Simulation summary

Compound	Case	Theory	Remark	Base-10 logarithm of the per-site net rate in s⁻¹ at 150 °C, assuming no competing reactions	Base-10 logarithm of the per-site net rate in s⁻¹ at 250 °C, assuming no competing reactions	Base-10 logarithm of the per-site net rate in s⁻¹ at 350 °C, assuming no competing reactions
bare TiN(100) slab	reaction Mo(NtBu)2(NMe2)2 → Mo(NtBu)2(NMe2)* + NMe2* (Mo(NtBu)2(NMe2)2 = bis(tert-butylimido)bis(dimethylamido)molybdenum) at a full inhibitor layer of ethanol (bound by EtOH → C2H5O* + ½ H2; 6.7 per nm²), less one molecule per cell,, 1.78 nm² supercell, gas pressure 10 Pa	transition-state theory on rev-vdW-DF2//r2SCAN+rVV10	not checked against measurements; a product has no bond to the surface, and might desorb; the product can fall back, so it assumes a further step that takes 1 s; with estimated vibrations	-28.9	-27.0	-25.7
clean ruthenium (0001) surface	reaction Ru(chd)(CO)3 → C9H7O3Ru* + H* (by C-H scission; Ru(chd)(CO)3 = tricarbonyl(1,3-cyclohexadiene)ruthenium) at a full inhibitor layer of acetylacetone (enol) (bound by Hacac → C5H7O2* + ½ H2; 2.5 per nm²), 1.57 nm² supercell, gas pressure 10 Pa	transition-state theory on r2SCAN+rVV10	not checked against measurements; assumes that the H is carried off; the inhibitors move aside, over an unknown barrier; with estimated vibrations	-12.7	-11.1	-9.9